(11-20) rhombohedral Ba1 F6 Mo1 surface (space group R-3m, #166), thickness t = 3.7 Å
functional: DFT-r2SCAN
specific surface energy: 0.22 J/m^2

Zn4STe3 (space group R3m), Sb substituting for Te (site 2 of 3), 1 in 12
functional: r2SCAN+D3(BJ)
remark: doubtful: the moment doesn't fit the electron count, so bands are partly filled on this k-mesh
calculated largest energy gap near the Fermi level: 0.645 eV
calculated HOMO-LUMO energy gap ΔEHL: 0.000 eV

V2CoNiSi2 (space group R-3m), neutral Ni vacancy, 24-atom cell
functional: DFT (LDA)
density of electronic states g(E) within roughly 0.4 eV on either side of the Fermi level: 0.973 states/eV per atom
net spin magnetic moment per cell: 0.000 μB
largest local spin magnetic moment μ_spin: 0.000 μB

rhombohedral Co1 Pd2 Sc4 Zn1 (space group R-3m, #166), neutral Sc monovacancy (next to 3 Co, 4 Pd, 6 Sc and 1 Zn), 32-atom cell, μi = μi(pure element)
functional: r2SCAN+rVV10
E_form: 1.57 eV